First-principles data

formula & space group & case & method & remark & result \\
\hline
luzonite Ga3AlAs4 & P-43m & interstitial N, an ordered alloy & DD-RSH-CAM & a lower state may be missing; this method missed its lab check & maximum stable charge state, q_max 1 e; q_min (lowest stable charge state) -1 e \\
Ni solute at the Σ13(320)[001] symmetric tilt grain boundary of fcc Cu & - & solute coverage 1.45 atoms/nm² & RPBE & the same calculation in r2SCAN missed its lab check; the solute's site lies off the boundary plane & E_seg at the most stable site (reference: most stable site in bulk Cu, negative = bound) 0.00 eV \\
HfO2 & Pca21 & Al on Hf's site next to Ta on Hf's site, charge +1, spin 1/2, about C1 symmetry, nucleus: Hf with 7 O at 2.01 to 2.33 Å, 2.33 Å from the atom with the most spin & r2SCAN on HSE06 geometries & the electron may be partly the host's own & ∫(ρ↑ − ρ↓) dV over the atom's Voronoi cell -0.007 electrons \\
As substituting for Si at the (114)[1-10] symmetric tilt grain boundary in C11b WSi2 & - & substituting on the most compressed Si site, one solute atom per 0.82 nm² & r2SCAN & not checked against measurements & E_seg relative to a substitutional site in bulk WSi2 (negative if bound) 0.08 eV \\
amorphous Ga-Zn mixed oxide with a molar Ga-to-Zn ratio of 1:2 & - & O atom (bonded to 1 Ga and 3 Zn; 2.95 Å from the defect) at an O vacancy (charge 0; the missing O was bonded to 2 Ga and 1 Zn; nearest metals Zn at 1.5 Å, Ga at 1.9 Å, Ga at 2.4 Å, Zn at 3.2 Å and Zn at 3.4 Å) & HSE06 on r2SCAN geometries & such values missed their lab check; a learned potential made the glass & ¹⁷O C_Q -2.73 MHz \\
diffusion of the pair of substitutional O and a vacancy on N sites in bulk WC-type TaN & - & - & PBEsol & not checked against measurements & activation barrier for migration 3.66 eV \\
PtSSe (S-Pt-Se from the bottom) on GaS bilayer in AbbA AcB stacking & - & stacking listed bottom to top, anions in uppercase, layers strained to a common in-plane lattice constant & optB86b-vdW & not checked against measurements & electrostatic potential difference (vacuum above minus vacuum below) 632.9 mV \\
(001)-oriented BaTiO3/BaSnO3 perovskite superlattice & - & stacking 3/1, all stresses relaxed, Amm2 structure & PBEsol & not checked against measurements & lowest Γ-point optical phonon frequency (40-atom cell, no LO-TO splitting) 30 cm^-1; highest optical phonon frequency at q = 0 (40-atom cell, no non-analytical correction) 780 cm^-1 \\
conversion of CuI(g) and SiCl3(g) into Cu(g) and SiCl3I(g) via abstraction & - & - & PW6B95-D3(BJ)//ωB97X-D3(BJ) & the same calculation in ωB97M-V missed its lab check on activation energies; the saddle lies below the separated products & 298 K activation enthalpy for the doublet channel measured from the separated-reactant asymptote -42.1 kJ/mol \\
(-111)-oriented β-ZrF4 surface & - & reaction Zr(C2H5)4* → Zr vacancy + Zr(C2H5)4(g) at a top Zr atom (originally bonded to 6 F), 1.80 nm² slab cell & HSE06-D3(BJ)//r2SCAN+rVV10 & not checked against measurements & desorption energy of the volatile etch product 1.57 eV \\
bare (110)-oriented molybdenum surface & - & surface Mo atom (bonded to 10 Mo, and to 2 Cl and W of the adsorbate; 0.2 Å above the adsorbate-free surface's top heavy atom) beside reacted WCl6 (split into Cl2W (on Mo) and 4 × Cl (on Mo)), coverage = 0.89/nm2 & r2SCAN ΔSCF on r2SCAN+rVV10 geometries & its lab check passed, but had no case like this; other products may be lower & EB(Mo 3d5/2) (EF = 0, calibrated to one experimental line) 227.87 eV; XPS chemical shift of Mo 3d5/2 from the substrate component -0.03 eV; Mo 3d5/2 initial-state shift vs. the substrate line 0.19 eV; final-state contribution to the Mo 3d5/2 core-level shift relative to the substrate peak -0.22 eV \\
Nb adatom on Pt(100) & - & - & r2SCAN+rVV10 & this method missed its lab check on metal adatoms; one such structure, met by chance & atomic adsorption energy with respect to the isolated atom, once incorporated into or reconstructing the surface -9.017 eV \\